First-principles data

Within scalar-relativistic MP2, a single gas-phase pair of neutral F and Al atoms (lowest state found, E(AB) − E(A) − E(B)) (remark: not checked against measurements) is found to have a V(r = 0.35 Å) of 815.5 eV, a V(r = 0.4 Å) of 573.7 eV, a V(r = 0.45 Å) of 415.1 eV, a V(r = 0.5 Å) of 309.0 eV, a V(r = 0.6 Å) of 185.9 eV and a V(r = 0.7 Å) of 122.7 eV.
the reaction Mo(N(CH3)2)2(NH3)* → Mo(HN(CH3)2)(N(CH3)2)(NH2)* on Mo/N-terminated β-Mo2N(001) was studied in rev-vdW-DF2 (remark: this method puts whole depositions too far uphill), where its reaction energy for separately adsorbed reactants and products equals -0.05 eV.
Within r2SCAN+rVV10 on rescaled r2SCAN geometries, F bound to a monovacancy in Cu [Fm-3m, No. 225] (F coordination: 12 Cu, incl. E_f(vacancy), F source: F2 gas) (remark: not checked against measurements; it has a very soft mode at the vacancy, so its vibrations are rough) is found to have an E_sol incl. r2SCAN ZPE of -0.75 eV.
Within r2SCAN meta-GGA, Ta [Im-3m, No. 229] (under uniaxial strain perpendicular to (111), in-plane lattice parameters fixed) is found to have a bond length d of the most stretched Ta–Ta pair at a tensile strain of 15% of 3.289 Å, a bond length d of the most stretched Ta–Ta pair at a tensile strain of 18% of 3.375 Å, a bond length d of the most stretched Ta–Ta pair at a tensile strain of 21% of 3.461 Å and a bond length d of the most stretched Ta–Ta pair at a tensile strain of 24% of 3.547 Å.